DFT results

PBEsol0 gives indium aluminum gallium antimonide (In₃Al₂GaSb₆) in P31m (remark: doubtful: it includes the strain energy of another functional's geometry) a ΔH_mix relative to InGaSb₂ (P3m1) and InAlSb₂ (P3m1) of 0.028 meV per atom.